DFT results

* Cu2CdGeTeSe3 (space group Cm): Boltzmann equation in r2SCAN+rVV10 fraction of the phonon thermal conductivity carried by interband tunneling at 300 K (r2SCAN BTE) 2.69 %, anisotropy factor κ_lat(max)/κ_lat(min) at T = 300 K from the BTE with the r2SCAN meta-GGA 1.22, lowest directional κL at 300 K (r2SCAN, phonon BTE) 3.30 W/m-K, mode-averaged phonon linewidth normalized by frequency at 300 K in r2SCAN with van der Waals corrections 3.2 %, r2SCAN BTE lattice thermal conductivity at 300 K, averaged over x, y and z 3.74 W/m-K
* Sc6TeO12 (space group R-3): Boltzmann equation in r2SCAN fraction of the phonon thermal conductivity carried by interband tunneling at 300 K (r2SCAN BTE) 9.00 %, anisotropy factor κ_lat(max)/κ_lat(min) at T = 300 K from the BTE with the r2SCAN meta-GGA 1.28, lowest directional κL at 300 K (r2SCAN, phonon BTE) 7.24 W/m-K, average relative linewidth ⟨Γ/ω⟩ at 300 K from the r2SCAN phonon Boltzmann equation 1.80 %, lattice thermal conductivity (κxx + κyy + κzz)/3 at 300 K in r2SCAN 7.92 W/m-K
* wurtzite-stannite Cu2HgSiS4: Boltzmann equation in r2SCAN+rVV10 fraction of the phonon thermal conductivity carried by interband tunneling at 300 K (r2SCAN BTE) 9.00 %, anisotropy factor κ_lat(max)/κ_lat(min) at T = 300 K from the BTE with the r2SCAN meta-GGA 1.34, lowest directional κL at 300 K (r2SCAN, phonon BTE) 1.32 W/m-K, average relative linewidth ⟨Γ/ω⟩ at 300 K from the r2SCAN phonon Boltzmann equation 3.60 %, r2SCAN BTE lattice thermal conductivity at 300 K, averaged over x, y and z 1.55 W/m-K
* Hg2GeSiP4 (space group I-4): Boltzmann equation in r2SCAN fraction of the phonon thermal conductivity carried by interband tunneling at 300 K (r2SCAN BTE) 2.00 %, anisotropy factor κ_lat(max)/κ_lat(min) at T = 300 K from the BTE with the r2SCAN meta-GGA 1.13, lowest directional κL at 300 K (r2SCAN, phonon BTE) 2.39 W/m-K, average relative linewidth ⟨Γ/ω⟩ at 300 K from the r2SCAN phonon Boltzmann equation 1.20 %, lattice thermal conductivity (κxx + κyy + κzz)/3 at 300 K in r2SCAN 2.6 W/m-K
* K3SbSe4 (space group R3c): Boltzmann equation in r2SCAN+rVV10 fraction of the phonon thermal conductivity carried by interband tunneling at 300 K (r2SCAN BTE) 47.98 %, anisotropy factor κ_lat(max)/κ_lat(min) at T = 300 K from the BTE with the r2SCAN meta-GGA 1.10, lowest directional κL at 300 K (r2SCAN, phonon BTE) 0.32 W/m-K, average relative linewidth ⟨Γ/ω⟩ at 300 K from the r2SCAN phonon Boltzmann equation 6.55 %, r²SCAN+rVV10 κl,avg at T = 300 K 0.30 W/m-K
* thortveitite-type indium pyrosilicate: Boltzmann equation in r2SCAN fraction of the phonon thermal conductivity carried by interband tunneling at 300 K (r2SCAN BTE) 2.78 %, anisotropy factor κ_lat(max)/κ_lat(min) at T = 300 K from the BTE with the r2SCAN meta-GGA 1.39, lowest directional κL at 300 K (r2SCAN, phonon BTE) 7.82 W/m-K, average relative linewidth ⟨Γ/ω⟩ at 300 K from the r2SCAN phonon Boltzmann equation 1.65 %, lattice thermal conductivity (κxx + κyy + κzz)/3 at 300 K in r2SCAN 9.29 W/m-K
* BaZn2O3 (barium zinc oxide) (space group Immm): Boltzmann equation in r2SCAN fraction of the phonon thermal conductivity carried by interband tunneling at 300 K (r2SCAN BTE) 9.90 %, anisotropy factor κ_lat(max)/κ_lat(min) at T = 300 K from the BTE with the r2SCAN meta-GGA 1.10, lowest directional κL at 300 K (r2SCAN) 3.90 W/m-K, average relative linewidth ⟨Γ/ω⟩ at 300 K from the r2SCAN phonon Boltzmann equation 4.78 %, r2SCAN BTE lattice thermal conductivity at 300 K, averaged over x, y and z 4.07 W/m-K
* MgCd2S3 (space group Imm2): Boltzmann equation in r2SCAN+rVV10 fraction of the phonon thermal conductivity carried by interband tunneling at 300 K (r2SCAN BTE) 1.20 %, anisotropy factor κ_lat(max)/κ_lat(min) at T = 300 K from the BTE with the r2SCAN meta-GGA 1.59, lowest directional κL at 300 K (r2SCAN, phonon BTE) 6.56 W/m-K, average relative linewidth ⟨Γ/ω⟩ at 300 K from the r2SCAN phonon Boltzmann equation 1.24 %, r²SCAN+rVV10 κl,avg at T = 300 K 8.13 W/m-K
* ZrSn2O6 (space group P42/mnm): Boltzmann equation in r2SCAN fraction of the phonon thermal conductivity carried by interband tunneling at 300 K (r2SCAN BTE) 2.15 %, anisotropy factor κ_lat(max)/κ_lat(min) at T = 300 K from the BTE with the r2SCAN meta-GGA 1.31, lowest directional κL at 300 K (r2SCAN) 22.7 W/m-K, average relative linewidth ⟨Γ/ω⟩ at 300 K from the r2SCAN phonon Boltzmann equation 1.14 %, r2SCAN BTE lattice thermal conductivity at 300 K, averaged over x, y and z 25.07 W/m-K
* Cu3AsSe2S2 (space group C2): Boltzmann equation in r2SCAN fraction of the phonon thermal conductivity carried by interband tunneling at 300 K (r2SCAN BTE) 3.26 %, mean relative phonon linewidth at 300 K (r2SCAN) 3.3 %
* cubic K2LiAlF6 (space group Fm-3m): Boltzmann equation in r2SCAN fraction of the phonon thermal conductivity carried by interband tunneling at 300 K (r2SCAN BTE) 16.89 %, anisotropy factor κ_lat(max)/κ_lat(min) at T = 300 K from the BTE with the r2SCAN meta-GGA 1.00, lowest directional κL at 300 K (r2SCAN, phonon BTE) 2.70 W/m-K, average relative linewidth ⟨Γ/ω⟩ at 300 K from the r2SCAN phonon Boltzmann equation 5.45 %, lattice thermal conductivity (κxx + κyy + κzz)/3 at 300 K in r2SCAN 2.7 W/m-K
* HgGaSbTe (space group R3m): Boltzmann equation in r2SCAN fraction of the phonon thermal conductivity carried by interband tunneling at 300 K (r2SCAN BTE) 3.16 %, average relative linewidth ⟨Γ/ω⟩ at 300 K from the r2SCAN phonon Boltzmann equation 3.83 %